Task: estimate the r2SCAN+D4 result for HfSeS (P3m1, trigonal).
Answer: crystal density 6.61 g/cm³ and decomposition energy (negative if stable) 2 meV per atom